First-principles data

In experiments on LiYF4 (I41/a), the bulk modulus is 81 GPa. According to r2SCAN meta-GGA, LiYF4 (space group I41/a) has a bulk modulus K of 87 GPa.